AsGa₂In₂P₃(010) surface (space group Cm), 4.0 Å film by HSE06 → computed band gap E_g 2.60 eV
In3Se2S2 (space group C2/m), (010) surface, 3.9 Å film by PBEsol → surface energy σ 0.36 J/m^2